First-principles data

compound; space group; functional; ωp [eV]; rms Fermi velocity ⟨v_F²⟩^(1/2) [×10⁵ m/s]; λ × ρ0 [×10⁻¹⁶ Ω m²]; minimum plasma frequency [eV]; largest intraband plasma frequency [eV]; resistivity–mean free path product along the best axis [×10⁻¹⁶ Ω m²]
Ta3W3B4; No. 38; r²SCAN; 4.55; 5.51; 13.9; 4.10; 4.89; 12.3